DFT results

Formula  Space group  Method  Lowest optical phonon at the zone centre (negative if imaginary) [cm⁻¹]
hexagonal Au$_2$AlSn  P$\bar{6}$m2  GGA-PBEsol  46.61